According to r2SCAN+rVV10, Rb4AgI2Br (P2/m) has a dNN(Rb–Br) of 3.48 angstrom, a dNN(Rb–Ag) of 3.54 angstrom and a dNN(Rb–I) of 3.60 angstrom.
According to r²SCAN, tetragonal lanthanum nickel palladium phosphide La2Ni4PdP3 (P-4m2) has a mean atoms-in-molecules (AIM) charge on La of 1.57 e, a mean atoms-in-molecules (AIM) charge on Ni of -0.05 e, a mean atoms-in-molecules (AIM) charge on Pd of -0.46 e and a mean atoms-in-molecules (AIM) charge on P of -0.83 e.
According to r²SCAN, rhombohedral Ca-Ag-Zn compound Ca3Ag7Zn2 (R-3m) (remark: metallic, and in good metals electrons carry most of the heat) has a ratio of bulk modulus to shear modulus of 3.78, a speed of sound (longitudinal) of 3.69 km s⁻¹, a transverse elastic wave velocity vt of 1.63 km s⁻¹, an average acoustic velocity of 1.84 km s⁻¹, a Debye temperature (ΘD) of 200 K and a minimum lattice contribution to the thermal conductivity of 0.51 W/(m·K).
At the r²SCAN level, monoclinic Ni-Pd-Zn compound NiPdZn4 (C2/m) shows an average volume per atom of 13.1 Å3/atom.